Simulation summary

- ZnCrAlS4 (Imma), neutral S vacancy (next to 1 Al, 2 Cr and 1 Zn), 28-atom cell, from the pure elements: r2SCAN+rVV10 formation energy 4.08 eV
- Ba2PrSbO6 (R-3), neutral Pr vacancy, 40-atom cell, from the pure elements: r2SCAN formation energy 8.35 eV
- NaTi5Se8 (C2/m), neutral missing Ti atom (site 3 of 3), 28-atom cell, μi = μi(pure element): r2SCAN+SOC (remark: doubtful: it includes the strain energy of another functional's geometry) formation energy 2.30 eV
- Y6Si2PTe3 (C2/m), neutral missing Te atom (site 1 of 2), 36-atom cell, μi = μi(pure element): r2SCAN formation energy 4.24 eV
- MnZn2WO6 (R3), neutral F interstitial defect, 40-atom cell, μi = μi(pure element): HSE06 (remark: not the ground state) formation energy -0.54 eV
- CsRb2IrO4 (I-4m2), neutral O vacancy, 32-atom cell, from the pure elements: N12 (remark: doubtful: it includes the strain energy of another functional's geometry) formation energy 2.01 eV
- Pt3GaO8 (R-3m), neutral Ga-on-Pt antisite, 24-atom cell, from the pure elements: HSE06+D3(BJ) (remark: doubtful: it includes the strain energy of another functional's geometry) formation energy -2.10 eV
- Hg6SSe5 (Cm), neutral native Se interstitial, 24-atom cell, μi = μi(pure element): PBEsol formation energy 1.08 eV
- LiTi3O6 (R3), neutral Ti-on-Li antisite, 40-atom cell, from the pure elements: r2SCAN+rVV10 (remark: doubtful: it includes the strain energy of another functional's geometry) formation energy -0.12 eV
- Ba2Pd3In (R-3m), neutral missing Pd atom, 24-atom cell, μi = μi(pure element): SevenNet-0 (machine-learned potential) formation energy 1.11 eV
- ZrSe2 (P63/mmc), neutral Zr vacancy (site 1 of 2), 36-atom cell, Se-rich: r2SCAN+D3(BJ)-ATM (remark: doubtful: it includes the strain energy of another functional's geometry) formation energy 2.41 eV
- ordered Pb3CdSe0.5Te3.5 (Pm), neutral missing Cd atom (next to 6 Te), 32-atom cell, μi = μi(pure element): r2SCAN+SOC (remark: doubtful: it includes the strain energy of another functional's geometry) formation energy 1.55 eV
- BaLa2Mn2O7 (I4/mmm), neutral Mn vacancy, 24-atom cell, from the pure elements: HSE06 (remark: doubtful: it includes the strain energy of another functional's geometry) formation energy 4.91 eV
- ordered In0.4Ga0.6As0.8Sb0.2 (I-4m2), neutral antisite Sb on the Ga sublattice (site 2 of 2), 30-atom cell, μi = μi(pure element): MACE-MPA-0 (machine-learned potential) formation energy 1.52 eV
- Zr4CuC2N (R-3m), neutral missing Zr atom (3-fold site), 32-atom cell, μi = μi(pure element): PBEsol formation energy 4.35 eV
- Sr3NbAl2O9 (P-3m1), neutral Sr-on-Al antisite, 45-atom cell, from the pure elements: HSE06 (remark: doubtful: it includes the strain energy of another functional's geometry) formation energy 7.76 eV
- Pd6AuSn12 (R-3), neutral Au-on-Pd antisite, 38-atom cell, from the pure elements: LDA (remark: doubtful: it includes the strain energy of another functional's geometry) formation energy 0.49 eV
- Ca2Ru2O7 (Imma), neutral native Ca interstitial, 44-atom cell, μi = μi(pure element): r2SCAN (remark: doubtful) formation energy -3.31 eV
- BaCu2Sb2Se6 (P-1), neutral missing Cu atom, 33-atom cell, μi = μi(pure element): PET-OMat-S+D3(BJ) (machine-learned potential) formation energy -0.17 eV
- IrPtGe (F-43m), neutral native Pt interstitial, 24-atom cell, μi = μi(pure element): HSE06 (remark: doubtful: it includes the strain energy of another functional's geometry) formation energy 1.89 eV
- RuCoNi2Al4 (P4/mmm), neutral antisite Al on the Co sublattice, 32-atom cell, μi = μi(pure element): PBEsol formation energy 1.77 eV
- SrCr2As2 (I4/mmm), neutral Sr vacancy, 25-atom cell, from the pure elements: vdW-DF-C09 (remark: not the ground state; doubtful: it includes the strain energy of another functional's geometry) formation energy 3.17 eV
- YbCo2 (Fd-3m), neutral Co-on-Yb antisite, 24-atom cell, Co-rich: PBEsol (remark: doubtful) formation energy 1.04 eV
- TiHf2NbC4 (R3m), neutral antisite Ti on the Nb sublattice, 32-atom cell, μi = μi(pure element): r2SCAN+SOC (remark: doubtful: it includes the strain energy of another functional's geometry) formation energy -0.55 eV